AM05 gives CaZn3In4N4 (I4mm) (remark: doubtful: it includes the strain energy of another functional's geometry) an energy relative to the composition-weighted average of CaInN and ZnInN in their P4/nmm forms of 109.8 meV per atom.